According to PBE0@PBE, the (001) facet of rubidium fluorosulfite (P2₁/m) (d_slab = 20.4 Å) has an electron affinity of 1.30 eV.